We ran LDA on Mn4H5 in P-42m (on the lattice of Ti4H5) and found that its net spin moment is 1.41 μ_B/atom. We ran PBE+U on V3SrBaO9 in Cc, #9 and found that its net spin moment is 0.07 μ_B/atom. When MnBaPAs in I4/mmm, #139 is calculated with PBEsol, the net spin moment is 0.00 μ_B/atom. When Ni3PtFe3 in R3m, #160 (+2.4% biaxial strain in the (0001) plane) is calculated with PBE, the net spin moment is 1.50 μ_B/atom. When SRO in P4/mmm, #123 is calculated with PBEsol, the net spin moment is 0.00 μ_B/atom. Experiment gives SrRuO3 (orthorhombic perovskite, Pnma) a saturation moment per atom of 0.28 μB. When FeRuBi2O6 in C2/m, #12 (at 3 GPa) is calculated with PBEsol, the net spin moment is 0.43 μ_B/atom. We ran PBEsol on TiCdH3F3 in Pmmm, #47 (+2.4% uniaxial strain along [010]) and found that its net spin moment is 0.05 μ_B/atom. We ran WC on MnHgTe2 in P-4m2, #115 (remark: not the ground state) and found that its net spin moment is 1.24 μ_B/atom. When cesium manganese iodide in P63/mmc, #194 is calculated with LDA, the net spin moment is 0.00 μ_B/atom. We ran PBEsol on Pd3Co11 in P3m1, #156 (+1.2% biaxial strain in the (0001) plane) and found that its net spin moment is 1.42 μ_B/atom. When Nb7Fe6 in R-3m is calculated with PBEsol, the net spin moment is 0.45 μ_B/atom. We ran PBEsol on iron digermanide in P4/mmm, #123 and found that its net spin moment is 0.00 μ_B/atom.